First-principles data

With transition-state theory on rev-vdW-DF2//r2SCAN+rVV10, we obtain for HfCl4 adsorbed on Co(0001) slab carrying a complete H adlayer in the fcc hollows (0.84 nm² cell) (remark: not checked against measurements; another reaction may be faster) a log10 of the molecular desorption rate constant in s⁻¹ at 150 °C of 12.6.
With r2SCAN ΔSCF on r2SCAN+rVV10 geometries, we obtain for a Ga atom (in C2H6Ga; bonded to 2 C, and to 3 Ir of the surface) of the adsorbed product of the step GaMe3 → GaMe2* + Me* on uncovered (111) face of iridium (coverage 0.98 per nm²) (remark: its lab check passed, but had no case like this; its calibration, in a metal, may not carry over; the product may have lower forms) a Ga 2p3/2 core-level binding energy (CLBE, Fermi-level reference, aligned to one measured peak) of 1115.90 eV.
With RPBE//r2SCAN+rVV10, we obtain for the reaction RuCpEt(CO)2 → Ru(C5H5)Et(CO)* + CO* (RuCpEt(CO)2 = dicarbonyl(cyclopentadienyl)(ethyl)ruthenium) on bare Mo(110) (1.12 nm² cell) (remark: r2SCAN+rVV10 missed its lab check on barriers) a surface reaction barrier starting from the adsorbed state of 0.09 eV and a ΔETS (vs. separated reactants) of -1.25 eV.
With r²SCAN, we obtain for vanadium (V, which isn't a vacancy) on Hf's site in monoclinic HfO2 (space group P21/c) a r_min(V–O), charge state q = -2 of 2.03 Å and a displacement of V from the lattice site in charge state -2 of 0.21 Å.
With ωB97M-V//ωB97X-D3(BJ), we obtain for the gas-phase dissociative ionization e⁻ + InMe2(SiH3) → InMe2⁺ + SiH3 + 2 e⁻ (remark: not checked against measurements) a 0 K thermochemical limit for the reaction of 8.53 eV.
Calculations on N at the O position (NO) in ZnO (charge +2, spin 1/2, about Cs symmetry, nucleus: N with 1 O at 1.36 Å and 3 Zn at 1.93 to 2.13 Å, part of the defect and with the most spin) with HSE (remark: this charge is never the stable one) yield a p-projected spin magnetization within the atom's PAW sphere of 0.344 electrons.
Calculations on an O atom (bonded to 3 In; 3.25 Å from the defect) at an O vacancy (charge +2; the missing O was bonded to 3 In; nearest metals In at 2.1 Å, In at 2.1 Å, In at 2.3 Å, In at 3.5 Å and In at 3.6 Å) in amorphous In2O3 with r²SCAN (remark: such values missed their lab check; a learned potential made the glass; includes a lasting rearrangement of the glass) yield a nuclear quadrupole coupling constant C_Q of ¹⁷O of 5.48 MHz and an EFG tensor asymmetry of 0.43.
With optB88-vdW//rev-vdW-DF2, we obtain for C₂H₄(ads) → CH₂CH(ads) + H(ads) on Si-terminated NbSi₂(10-12) (remark: not checked against measurements) a reaction energy relative to isolated adsorbed species, without coadsorbate interactions of -0.12 eV.
Calculations on a surface Rh atom (bonded to 9 Rh, and to C and Al of the adsorbate; 0.2 Å above the adsorbate-free surface's top heavy atom) beside intact adsorbed AlMe2(OiPr) on uncovered (111) face of rhodium (coverage 1.01 per nm²) with RPBE ΔSCF on r2SCAN+rVV10 geometries (remark: its lab check passed, but had no case like this; partly dissociated, with a bond stretched by over 18%; at best metastable, as a reacted form is lower) yield a Rh 3d5/2 core-level binding energy (CLBE, Fermi-level reference, aligned to one measured peak) of 307.15 eV and a Rh 3d5/2 binding energy shift relative to the substrate peak of -0.07 eV.
With rev-vdW-DF2, we obtain for NH₂NH on Ru(0001) in the presence of preadsorbed acac (2.5 ligands/nm²) (1.59 nm² cell, acac: acetylacetonate) (remark: this method missed its lab check on clean surfaces; the clean surface's cell may differ in width) an E_ads − E_ads(clean surface), positive if weaker of 0.56 eV.
Calculations on an O atom (of a hydroxyl; neighbours Zn at 2.02 Å (which has 4 O), Zn at 2.16 Å (5 O), In at 2.31 Å (3 O); H at 0.966 Å; 0.97 Å from the defect) at interstitial H (charge -1; as a hydroxyl; nearest metals Zn at 2.6 Å, Zn at 2.6 Å, In at 2.7 Å, Ga at 2.8 Å and Ga at 3.1 Å) in low-density a-InGaZnO₄ (ρ = 4.75 g/cm³) with LAK on r2SCAN geometries (remark: such values missed their lab check; a learned potential made the glass; metals trap two of the electrons, and in HSE06 such forms are almost never as stable as charge +1) yield a nuclear quadrupole coupling constant C_Q of ¹⁷O of -6.88 MHz and an EFG tensor asymmetry of 0.66.
With optB88-vdW//rev-vdW-DF2, we obtain for the reaction CF2O* → CF2* + O* on Cu(111) (remark: the same calculation in rev-vdW-DF2 missed its lab check) an activation energy from the adsorbed reactant of 1.50 eV and an ETS relative to the gas-phase reactant of 1.27 eV.
With GGA-PBEsol, we obtain for diffusion of the Ga_{Si}-V_{Si} complex in 4H-SiC (path: the lowest for long-range travel within one plane, charge -1) (remark: a rival form or path lies close; the pair may not be bound; not checked against measurements) a migration volume ΔVm = ∂Em/∂P of 10.2 Å3.
With HSE, we obtain for the P-O pair (P_{Si}–Oᵢ) in α-quartz SiO₂ (charge 0, spin 1/2, about C2 symmetry) a total spin population on the O atoms of 1.02 electrons, a total spin population on the P atoms of -0.02 electrons and a total spin population on the Si atoms of 0.00 electrons.
With LAK with a full core hole on r2SCAN geometries, we obtain for an O atom (neighbours Zn at 1.86 Å (which has 3 O), Ga at 1.89 Å (4 O), Zn at 1.95 Å (3 O), Zn at 2.17 Å (3 O); 2.7 Å from the defect) at an O vacancy (charge 0; the missing O was bonded to 1 Ga and 2 Zn; nearest metals Zn at 1.6 Å, Ga at 1.6 Å, Zn at 2.2 Å, Zn at 2.6 Å and Ga at 3.3 Å) in amorphous multicomponent oxide with In, Ga and Zn cations in a mole ratio of 1:3:6 (1 eV broadening, energy scale calibrated to ZnO's measured peak) (remark: not checked against measurements; a learned potential made the glass) an O K-edge XANES peak height (absolute cross section, peak 1 of 2) of 1.11 Mb and a X-ray absorption cross-section σ at the 2nd of 2 O K-edge peaks of 0.47 Mb.
With ωB97M-V/SMD//B3LYP-D4, we obtain for the intermediate of the aqueous Si(OSiH₃)₃-OH + H₂PO₄⁻ reaction (Si–O cleavage, SiO₂ cluster model) (3 further explicit waters, etchant at 1 mol/L, associative path; at this point: adduct) a Si(central)–O(leaving) Wiberg index of 0.65, an IAO net charge q(Si) of the central atom of 1.86 e and a q_IAO(leaving O) of -0.84 e.
Calculations on an O atom (bonded to 1 In, 1 Ga and 1 Zn; 2.78 Å from the defect) at interstitial H (charge -1; as H on metal; nearest metals Ga at 1.6 Å, Ga at 2.4 Å, Zn at 2.5 Å, Zn at 3.0 Å and In at 3.5 Å) in amorphous multicomponent oxide with In, Ga and Zn cations in a mole ratio of 2:2:1 with r²SCAN (remark: such values missed their lab check; a learned potential made the glass; usually not the lowest form at this charge; includes a lasting rearrangement of the glass) yield a nuclear quadrupole coupling constant C_Q of ¹⁷O of 3.92 MHz and an EFG tensor asymmetry of 0.50.
Calculations on gaseous CHCCHCCF2 with PBE0-D3(BJ) yield a nearest-neighbor C-H distance of 1.060 Å, a max. C-H bond length of 1.09 Å, a shortest C-C bond length of 1.200 Å, a longest bonded C-C distance of 1.42 Å and a d(C-F) of 1.32 Å.
With HSE06//r2SCAN+rVV10, we obtain for hydroxylated rutile SnO2(110), with 4.7 terminal OH and 4.7 bridging OH per nm², after replacing 0.8 OH per nm² by F (1.29 nm² cell) (remark: sensitive to the slab's thickness) a modification-induced vacuum level shift, measured against the potential deep inside the slab of 0.17 eV.
With B2GP-PLYP-D3(BJ)//ωB97X-D3(BJ), we obtain for the gas-phase dissociative electron attachment e⁻ + SiEtF → SiEt⁻ + F (remark: not checked against measurements) a 0 K thermochemical limit for the reaction of 5.43 eV.
With r2SCAN-D4/SMD//B3LYP-D4 with 12 explicit outer waters, we obtain for the aqueous equilibrium [Zr(C3H2O4)(OH)2(H2O)4] ⇌ [Zr(C3H2O4)(OH)3(H2O)]⁻ + 2 H2O + H⁺ (ligand, in any protonation state: malonate) (remark: the same calculation in ωB97M-V/SMD missed its lab check; the method's mean absolute error on like measurements is 2.6 log units) an acid dissociation constant (pKa) at 25 °C of 4.1.
Calculations on GeH4 adsorbed on amorphous Al2O3 with 7.2 OH per nm² (1.11 nm² cell) with transition-state theory on r2SCAN+rVV10 (remark: not checked against measurements; includes a surface proton's move; one patch of a glass that a learned potential made; the slab has a lower form) yield an Arrhenius activation energy for molecular desorption (250 °C) of 0.30 eV, a log10 of the prefactor of molecular desorption in s⁻¹ at 250 °C of 14.5, a log10 of the molecular desorption rate constant in s⁻¹ at 150 °C of 10.9, a log10 of the molecular desorption rate constant in s⁻¹ at 250 °C of 11.6, a log10 of the molecular desorption rate constant in s⁻¹ at 350 °C of 12.1 and a log10 of the molecular desorption rate constant in s⁻¹ at 450 °C of 12.4.
Calculations on a bilayer of H-WSTe (Te-W-S from the bottom) on WSe2 midway between AbA BcB and AbA CaC stacking (sites lettered from the bottom, anions in capitals, strained to a common lattice) with rev-vdW-DF2 in Quantum ESPRESSO on VASP's geometries (remark: not checked against measurements; sensitive to the choice of valence shells) yield a relative stacking energy (AbA BcB set to zero) of 9.57 meV per unit cell.
Calculations on the gas-phase fragmentation pathway [CN]⁻ → [C]⁻ + N (parent molecule: cyano radical) with ωB97M-V//ωB97X-D3(BJ) (remark: not checked against measurements; may be wrong, to judge by measurements) yield a D(0 K) of 10.33 eV.